{"compound": "Σ11 (113) STGB with a [1-10] tilt axis in fcc Al", "method": "DFT (PBEsol)", "remark": "not checked against measurements", "W_sep [J/m^2]": 2.06}
{"compound": "low-density amorphous InGaZnO4 (5.53 g/cm³)", "system": "O atom (neighbours Ga at 1.86 Å (which has 4 O), Zn at 1.93 Å (4 O), In at 2.05 Å (5 O)), defect-free, quenched sample 3", "method": "r2SCAN ΔSCF", "remark": "not checked against measurements; a learned potential made the glass", "O 1s binding energy relative to the average for oxygen in the defect-free film [eV]": -0.13}
{"compound": "Hf_Ti at the 180° domain wall parallel to (100) in the tetragonal phase of PbTiO3", "system": "with a and b clamped to SrTiO3, charge 0, defect at (0.5, 0.5, 0.5) of the non-polar parent's cell, one defect per 65 Å² of wall, wall moving held flat", "method": "r2SCAN+rVV10", "remark": "not checked against measurements", "energy barrier for the domain wall to step through the defect in the easier direction [eV]": 0.209, "Eb (wall step through the defect, harder direction) [eV]": 0.209, "overall barrier to wall passage through the defect, lower-barrier direction [eV]": 0.398, "overall migration barrier of the domain wall past the defect in the harder direction [eV]": 0.398, "pristine-wall migration barrier for the same area of wall [eV]": 0.317}
{"compound": "In-Zn-O in the amorphous phase (In:Zn at. ratio 1:5)", "system": "O atom (neighbours Zn at 1.94 Å (which has 3 O), Zn at 2.00 Å (4 O), Zn at 2.00 Å (4 O), Zn at 2.09 Å (4 O); 2.35 Å from the defect) at an O vacancy (charge +2; the missing O was bonded to 4 Zn; nearest metals Zn at 2.0 Å, Zn at 2.4 Å, Zn at 2.4 Å, Zn at 2.5 Å and Zn at 3.2 Å)", "method": "HSE06 on r2SCAN geometries", "remark": "such values missed their lab check; a learned potential made the glass; includes a lasting rearrangement of the glass", "oxygen-17 quadrupolar coupling C_Q [MHz]": 2.56, "η (EFG)": 0.68}